{"formula": "hexagonal YLaCl6", "sg": "P-6", "case": "(0001)-plane biaxial strain: +1%", "xc": "PBEsol", "total energy per atom referenced to zero strain [meV atom⁻¹]": 0.223, "half-trace of the in-plane stress tensor (compression negative) [GPa]": 0.399}
{"formula": "cubic indium germanate", "case": "(001)-plane biaxial strain: +1.2%", "xc": "PBEsol", "total energy per atom referenced to zero strain [meV atom⁻¹]": 3.687, "half-trace of the in-plane stress tensor (compression negative) [GPa]": 4.949}
{"formula": "orthorhombic Ti4CN3", "sg": "Cmmm", "case": "(100)-plane biaxial strain: -1%", "xc": "GFN1-xTB (tight binding)", "total energy per atom referenced to zero strain [meV atom⁻¹]": 2.158, "half-trace of the in-plane stress tensor (compression negative) [GPa]": -4.271}
{"formula": "monoclinic Mg4SeTe3", "sg": "Cm", "case": "(001)-plane biaxial strain: -1.5%", "xc": "PET-OMAD-S (machine-learned potential)", "total energy per atom referenced to zero strain [meV atom⁻¹]": 2.060, "half-trace of the in-plane stress tensor (compression negative) [GPa]": -0.723}